First-principles data

Compound  Space group  Case  Method  Result
HfMoZn4 intermetallic  F-43m  (100) face  DFT (r2SCAN)  E_vac − EF 4.28 eV
silver copper sulfide (Ag3CuS2)  I41/a  -  r2SCANh  magnetic moment 0.00 Bohr magnetons per atom